Calculated properties

Formula; Symmetry; Method; Result
LaTmO3; Pnma; PBE; volume per atom 15 A^3/atom
NaLiSe; Pnma, orthorhombic; HSE06; theoretical band gap Eg 3.5 eV
Na5Ti3O8; R-3m, rhombohedral; r2SCAN+rVV10; "mass density 3.77 g/cm³; decomposition energy (negative if stable) 36 meV atom⁻¹; atomisation energy per atom 5.38 eV per atom; total density of states (TDOS) at EF 0.18 per eV per atom"
Re3SbTe3; P-1; r2SCAN+rVV10; magnetic moment per atom 0.0 Bohr magnetons per atom
LaCd3Bi3; Cm, monoclinic; r2SCAN; ΔEf -0.4 eV per atom
Hf4Ir3; I-43d, cubic; PBE; "mass density 15.80 g/cm³; decomposition energy (negative if stable) 216 meV atom⁻¹; atomisation energy per atom 7.44 eV per atom; total density of states (TDOS) at EF 1.17 per eV per atom"
Y(OH)3·H2O; Pc, monoclinic; r2SCAN+rVV10; magnetic moment per atom 0.0 Bohr magnetons per atom
Tl3GaCl5; P-3, trigonal; PBE; magnetic moment per atom 0.0 Bohr magnetons per atom